crystal	case	method	remark	apparent barrier (transition state vs. separated reactants) [eV]	activation barrier from the adsorbed state [eV]
bare TiN(100) slab	reaction [C4H9S]* + Ru(PhEt)(Et-chd) → [C4H9S]Ru(PhEt)* + Et-chd (Ru(PhEt)(Et-chd) = (1-ethyl-1,4-cyclohexadiene)(ethylbenzene)ruthenium) at a full inhibitor layer of butanethiol (bound by BuSH → C4H9S* + ½ H2; 5.6 per nm²), less one molecule per cell,, 1.78 nm² supercell	optB88-vdW//r2SCAN+rVV10	not checked against measurements; from a constrained structure, not a true saddle; its electronic state is in doubt; the reference layer relaxed to a lower form	3.55	4.45